antipolar Pbca phase of HfO₂ with Ba substituted on 6.25% of the cation sites and 3.12% of the O sites vacant for charge compensation, relaxed lattice parameters and positions (zero stress), one Hf₃₀Ba₂O₆₂ SQS, no configurational averaging; HSE06 on r2SCAN+rVV10 geometries (remark: not checked against measurements); calculated band gap (counting any defect levels): 5.8 eV
neutral Mo atom interacting with a neutral La atom in vacuum, lowest electronic state found, interaction energy divided by the bare nuclear Coulomb repulsion; scalar-relativistic r2SCAN (remark: not checked against measurements); screening function (0.8 Å apart): 0.0148; screening function (0.9 Å apart): 0.0105; screening function (1 Å apart): 0.00747